Simulation summary

Mg2SnSiO6 [Cc]
functional: SevenNet-l3i5 (machine-learned potential)
θD from elastic constants: 484.5 K

(0001)-oriented hexagonal WSi2 surface, 4.4 Å film
functional: GGA-PBE
work function: 4.35 eV
measured: WSi2 (I4/mmm): work function = 4.7 eV (300 K)

Ca2NH [P-3m1], (10-10) surface, 9.0 Å film
functional: HSE06@PBE
valence band maximum below the vacuum level: 3.25 eV

ordered Sn0.25Ge0.625Si0.125 [#160], neutral germanium on the tin site (Ge_Sn) (next to 1 Ge and 3 Sn), 32-atom cell
functional: SCAN
DOS within ~0.4 eV of EF: 0.111 states/eV per atom